Simulation summary

Formula; Symmetry; System; Functional; Surface energy [J/m²]
Ba2OHI; C2/m; (100) surface, 12.2 Å film; HSE06; 0.30